{"formula": "Zr2HfSiO8", "sg": "I-4, no. 82", "case": "neutral Si-on-Zr antisite (Si_Zr) (8-fold site), vs. pure elements, 24 atoms/cell", "xc": "RPBE", "remark": "doubtful: it includes the strain energy of another functional's geometry", "formation energy [eV]": 6.49}
{"formula": "SiGe7", "sg": "Amm2", "case": "neutral Ge vacancy (site 2 of 5), 32-atom cell, Si-rich", "xc": "rSCAN", "remark": "doubtful: it includes the strain energy of another functional's geometry", "formation energy [eV]": 3.10}
{"formula": "WHfO5", "sg": "Pm, no. 6", "case": "neutral vacant O site (Va_O) (site 3 of 5), vs. pure elements, 28 atoms/cell", "xc": "PW91", "remark": "doubtful: it includes the strain energy of another functional's geometry", "formation energy [eV]": 4.24}
{"formula": "SnSi5C6", "sg": "P3m1, no. 156", "case": "neutral Si interstitial (Si_i), vs. pure elements, 48 atoms/cell", "xc": "r2SCAN", "remark": "doubtful", "formation energy [eV]": 7.40}
{"formula": "AlTaHfC", "sg": "P-3m1, no. 164", "case": "neutral vacant C site (Va_C) (next to 6 Ta), vs. pure elements, 32 atoms/cell", "xc": "PBE", "formation energy [eV]": 2.92}
{"formula": "Mo3CrC2N2", "sg": "P-6m2, no. 187", "case": "neutral N-on-C antisite (N_C), vs. pure elements, 32 atoms/cell", "xc": "PBE", "remark": "doubtful: it includes the strain energy of another functional's geometry", "formation energy [eV]": -0.89}
{"formula": "GeSiO4", "sg": "P-42_1m, no. 113", "case": "neutral vacant Si site (Va_Si), vs. pure elements, 24 atoms/cell", "xc": "PBEsol", "formation energy [eV]": 14.41}
{"formula": "Mo2S3Se", "sg": "P-3m1, no. 164", "case": "neutral vacant Mo site (Va_Mo) (next to 6 S), vs. pure elements, 36 atoms/cell", "xc": "rSCAN", "remark": "doubtful: it includes the strain energy of another functional's geometry", "formation energy [eV]": 6.92}
{"formula": "ZrSiC2", "sg": "R3m, no. 160", "case": "neutral Zr-on-Si antisite (Zr_Si), vs. pure elements, 28 atoms/cell", "xc": "PBEsol", "formation energy [eV]": -0.36}
{"formula": "AlGaAsSb", "sg": "R3m, no. 160", "case": "neutral As interstitial (As_i), vs. pure elements, 28 atoms/cell", "xc": "SevenNet-0+D3(BJ) (machine-learned potential)", "formation energy [eV]": 1.79}
{"formula": "Sn2Ge3SiN8", "sg": "Cm, no. 8", "case": "neutral vacant N site (Va_N) (site 6 of 6), vs. pure elements, 28 atoms/cell", "xc": "TPSS", "remark": "doubtful: it includes the strain energy of another functional's geometry", "formation energy [eV]": 1.62}
{"formula": "Hf5S9Se", "sg": "P3m1, no. 156", "case": "neutral vacant S site (Va_S) (site 8 of 9), vs. pure elements, 45 atoms/cell", "xc": "rev-vdW-DF2", "formation energy [eV]": 4.52}